## SrLa4Al4TiO15 in Pmma
DFT (r2SCAN) results
La 5d orbital occupancy per atom: 1.1
occupied La 5d band center relative to the valence band maximum: -2.64 eV
La 4f orbital occupancy per atom: 0.2
occupied La 4f band center relative to the valence band maximum: -1.63 eV
Al 3p orbital occupancy per atom: 0.6
occupied Al 3p band center relative to the valence band maximum: -3.94 eV

## Cd₄BeS₅ in #82
DFT (r2SCAN) results
main component V_zz of the EFG tensor at Cd: 3.28 ×10²¹ V/m²
quadrupole asymmetry parameter for cadmium: 0.60
main component V_zz of the EFG tensor at Be: 0.012 ×10²¹ V/m²
quadrupole asymmetry parameter for beryllium: 0.00
absolute value of eQV_zz/h at the beryllium nucleus: 0.015 MHz
highest nuclear quadrupole resonance frequency of beryllium: 0.008 MHz